Calculated properties

crystal	space group	case	functional	E_surf [J/m²]
Cu4SiP8	I4_1/a, #88	(101) surface plane	r2SCAN+rVV10	1.05